{"formula": "Pt4Cd3Al", "sg": "No. 139", "case": "at the lattice parameters of Pt4Zn3Al", "xc": "r2SCAN+SOC", "density of states N(E) averaged over approximately E_F ± 0.2 eV [states/eV per atom]": 0.201}
{"formula": "CrRu2MgZn", "sg": "Pmmn", "case": "+0.75% biaxial strain in the (100) plane", "xc": "SevenNet-0 (machine-learned potential)", "cell volume per atom [Å³ per atom]": 14.1}